crystal & system & method & remark & result \\
\hline
gas-phase reaction SnMe3(NiPr2) → SnMe3(NHiPr) + propene & - & transition-state theory on ωB97M-V//PBE0-D3(BJ) & not checked against measurements & lg(k∞/s⁻¹) at T = 200 °C -15.1; lg(k∞/s⁻¹) at T = 300 °C -10.1; lg(k∞/s⁻¹) at T = 400 °C -6.6 \\
a-InZnO (In:Zn = 5:1) & O atom (neighbours Zn at 1.99 Å (which has 4 O), In at 2.04 Å (4 O), In at 2.19 Å (6 O), In at 2.35 Å (6 O); 3.23 Å from the defect) at an O vacancy holding one H (charge +1; as H on metal; the missing O was bonded to 3 In and 1 Zn; nearest metals In at 2.0 Å, Zn at 2.5 Å, In at 2.6 Å, In at 2.8 Å and In at 3.0 Å) & HSE06 on r²SCAN geometries & such values missed their lab check; a learned potential made the glass & C_Q (e²qQ/h) of ¹⁷O -3.28 MHz; asymmetry η$_Q$ of the quadrupole coupling tensor 0.79 \\
bare ruthenium(0001) & reaction C6H9* + H2 → hexyne + H* at a full inhibitor layer of 3-hexyne (bound by hexyne → C6H9* + ½ H2; 3.2 per nm²), lateral cell area: 1.57 nm² & rev-vdW-DF2//r²SCAN+rVV10 & r2SCAN+rVV10 missed its lab check on layers' densities and losses & energy of the adsorbed products relative to the separated reactants -0.87 eV; reaction energy to the fully separated products, referenced to the separated reactants 1.53 eV; byproduct desorption energy, E$_{des}$ 2.40 eV \\
asymmetric 43.2° grain boundary (5 -8 4)/(-10 -2 1) (Σ35) in L12 Zr3Al & - & LAK + Landauer transport & the same calculation in r2SCAN missed its lab check on pure metals' clean boundaries & Sharvin-corrected specific resistance 3.03 fΩ m²; mean electron reflection probability for incidence from the (5 -8 4) grain 60.7 %; mean electron reflection probability for incidence from the (-10 -2 1) grain 61.7 %; area-normalised Landauer conductance, G/A 0.2021 ×10¹⁵ S/m² \\